Simulation summary

At the PBE level, tetragonal NiCoPtAl₃ (110) [P4mm, #99] (film 4.1 angstroms in thickness) shows a γ_surf of 1.69 J m-2.